r2SCAN+D4 run on Hg2IBr [I4mm] finished: E_latt = 133.9 kJ/mol